First-principles data

At the HSE06, on the structure from r2SCAN, of the electrons alone, at long wavelengths level, Al2O3 (space group Cmc21) shows a n_HSE06 of 1.735 and an optical birefringence from the HSE06 hybrid functional of 0.019. In the lab, Al2O3 (phase not stated) shows a refractive index of 1.76 (at 500 nm, bulk). In the lab, Al2O3 (sapphire, R-3c) shows a size of the birefringence of 0.008 (single crystal, at 1053 nm).

At the r2SCAN level, Li5Ba2Cu4 (space group R3m, rhombohedral) shows a ρ of 3.40 g/cm^3, a formation energy with respect to competing phases of 24 meV per atom, a cohesion energy of 2.51 eV atom⁻¹ and a density of states at the Fermi level of 0.55 per eV per atom.

According to HSE06, Sr2CuNS (space group P4/mmm, tetragonal) has a calculated min. direct gap of 1.65 eV.

According to r2SCAN's bands with HSE06's correction to the gap (with spin-orbit coupling), SmInSe2 (space group R-3m, rhombohedral) (temperature: 300, carriers: holes, doping: 19) (remark: 4f levels left out) has a calculated E_gap with SO coupling of 0.95 eV.

According to DD-r2SCANH with spin-orbit coupling, Sb3AsO2S4 (space group P-1, triclinic) has a calculated Eg of 2.03 eV.

According to Boltzmann equation in r2SCAN, Y2BeO4 (space group Pnma, orthorhombic) (temperature: 300) has an isotropic average of the lattice thermal conductivity at 300 K at the r2SCAN level of 3.6 W/m·K, a lowest directional κL at 300 K (r2SCAN, phonon BTE) of 2.92 W/m·K, a κph anisotropy ratio (max/min, 300 K, r2SCAN-BTE) of 1.62, a r2SCAN BTE mode-averaged phonon linewidth normalized by frequency at 300 K of 4.9 % and a wave-like tunneling fraction of the lattice thermal conductivity at 300 K from the Boltzmann transport equation with r2SCAN of 15 %.

According to r2SCAN, Ti4AlPN2 (space group P-6m2, hexagonal) has a phonon-limited resistivity at 300 K along the most conductive direction (r2SCAN) of 24.36 μΩ-cm, a resistivity ratio of the least conductive to the most conductive direction at the r2SCAN level of 1.07, an electrical resistivity due to phonon scattering at 77 K, calculated with Ziman's formula and the r2SCAN functional of 1.41 μΩ-cm, a phonon-limited temperature coefficient of resistivity α (r2SCAN, 300 K) of 0.454 % per K, a r2SCAN Drude scattering time τ at 300 K of 23.6 fs and a plasma energy ħω_p (r2SCAN) of 2.89 eV.

According to r2SCAN+rVV10, Rb3Sn2O3Br (space group P-3m1, trigonal) has a ρ of 4.44 g/cm^3, a formation energy with respect to competing phases of 7 meV per atom and a cohesion energy of 3.83 eV atom⁻¹.

At the r2SCAN level, Fe2RuAl (space group F-43m, cubic) shows a ρ of 7.80 g/cm^3, a formation energy with respect to competing phases of 101 meV per atom, a cohesion energy of 5.06 eV atom⁻¹ and a density of states at the Fermi level of 0.58 per eV per atom.

At the r2SCAN+rVV10 level, Cs3BiBr6 (space group P21/c) shows a volume per atom of 42.7 Å³ per atom.

At the r2SCAN+rVV10 level, ScSb2S4I (space group C2/m, monoclinic) (no spin) shows an E_f of -0.91 eV atom⁻¹.

At the PBEsol level, TaBeB (space group P-6m2, hexagonal) shows a phonon-limited electrical resistivity at 300 K in the lowest-resistivity direction of 13.95 μΩ-cm, a maximum-to-minimum directional resistivity ratio of 1.13, a ρph(77 K) from Ziman's resistivity formula of 1.64 μΩ-cm, a temperature coefficient of the phonon-limited resistivity at 300 K of 0.46 % per K, a Drude transport lifetime τtr at T = 300 K of 111.0 fs and a plasma frequency (PBEsol) of 1.71 eV.

At the HSE06 level, CaAlSiN3 (space group Cm, monoclinic) shows a calculated min. direct gap of 4.77 eV. As measured, CaAlSiN3 (orthorhombic, Cmc21) has a band gap of 4.91 eV.

According to HSE06, Pb2SBr2 (space group P-3m1, trigonal) has a calculated min. direct gap of 2.07 eV.

At the r2SCAN level, In2AlAsSe3 (space group P3m1, trigonal) shows a me* of 0.13 m₀.

According to isotropic Eliashberg theory in PBEsol, Ca2Pt (space group Fm-3m, cubic) has a superconducting transition temperature from isotropic Eliashberg theory of 0.0 K.